Simulation summary

According to r2SCAN on r2SCAN+rVV10 geometries, Ta3N5 glass (over 5 cells of 112 atoms) (remark: a learned potential made the glass) has a theoretical median Γ–Γ gap including band-tail levels of 1.63 eV.

According to PBE0-D3(BJ) on r2SCAN+rVV10 geometries, an amorphous Si40O70 cell representing SiOₓ at x = 1.75 (over 5 cells of 110 atoms) (remark: the glass is a bond-switching model) has a theoretical median Γ–Γ gap including band-tail levels of 6.37 eV.

According to PBE0-D3(BJ) on r2SCAN+rVV10 geometries, organosilicate glass (SiCOH) with one methyl group to three Si (modelled as Si30C10O55H30) (over 5 cells of 125 atoms) (remark: the glass is a bond-switching model) has a theoretical median Γ–Γ gap including band-tail levels of 8.00 eV.

According to r2SCAN on r2SCAN+rVV10 geometries, organosilicate glass (SiCOH) with CH2 as a quarter of its bridges (modelled as Si32C16O48H32) (over 5 cells of 128 atoms) (remark: the glass is a bond-switching model) has a theoretical median Γ–Γ gap including band-tail levels of 5.59 eV.

At the PBE0-D3(BJ) on r2SCAN+rVV10 geometries level, a silicon-rich amorphous SiN:H network in which H makes up 13% of the atoms (Si52N56H16 cell) (over 5 cells of 124 atoms) (remark: the glass is a bond-switching model) shows a theoretical median Γ–Γ gap including band-tail levels of 4.08 eV.

At the r2SCAN on r2SCAN+rVV10 geometries level, amorphous MgSiO3 (over 5 cells of 110 atoms) (remark: a learned potential made the glass) shows a theoretical median Γ–Γ gap including band-tail levels of 4.34 eV.

According to PBE0-D3(BJ) on r2SCAN+rVV10 geometries, SiO2 glass (over 5 cells of 108 atoms) (remark: a learned potential made the glass) has a theoretical median Γ–Γ gap including band-tail levels of 8.24 eV.

At the r2SCAN+rVV10 level, Ga2O3 glass (over 5 cells of 105 atoms) (remark: a learned potential made the glass) shows a theoretical median Γ–Γ gap including band-tail levels of 2.44 eV.

According to PBE0-D3(BJ) on r2SCAN+rVV10 geometries, an amorphous Si42C10O64 cell representing H-free SiOC with 9 at.% C (over 5 cells of 116 atoms) (remark: the glass is a bond-switching model) has a theoretical median Γ–Γ gap including band-tail levels of 6.71 eV.

According to PBE0-D3(BJ) on r2SCAN+rVV10 geometries, hydrogenated amorphous silicon carbide (SiC:H) with 42% H (modelled as Si40C44H60) (over 5 cells of 144 atoms) (remark: the glass is a bond-switching model) has a theoretical median Γ–Γ gap including band-tail levels of 4.47 eV.

At the rev-vdW-DF2 on r2SCAN+rVV10 geometries level, TiO2 glass (over 5 cells of 108 atoms) (remark: a learned potential made the glass) shows a theoretical median Γ–Γ gap including band-tail levels of 2.62 eV.